Q: What does PET-OMAD-S (machine-learned potential) give for Mo<sub>2</sub>Ti<sub>2</sub>CN in I-4m2, #119 ((100)-plane biaxial strain: -1.2%)?
A: The ΔE vs. the undeformed cell is 4.139 meV atom⁻¹ and the average in-plane stress (tensile positive) is -4.528 GPa.

Q: What does SevenNet-0 (machine-learned potential) give for Sn<sub>2</sub>CGe in R3m, #160 ((10-10)-plane biaxial strain: -0.5%)?
A: The ΔE vs. the undeformed cell is 0.285 meV atom⁻¹ and the average in-plane stress (tensile positive) is -0.414 GPa.

Q: What does PBE give for SrCaC₂O₆ in Pmc2₁ (under biaxial strain of +2.25% in the (001) plane, other dimensions fixed)?
A: The ΔE vs. the undeformed cell is 5.386 meV atom⁻¹ and the average in-plane stress (tensile positive) is 3.270 GPa.

Task: estimate the MACE-MPA-0 (machine-learned potential) result for InScO3 in P3m1 (+1.2% biaxial strain in the (11-20) plane).
Answer: ΔE vs. the undeformed cell 2.001 meV atom⁻¹ and average in-plane stress (tensile positive) 2.182 GPa